Simulation summary

With r2SCAN meta-GGA, we obtain for CaScGa [No. 62] a ΔH_f of -0.47 eV atom⁻¹.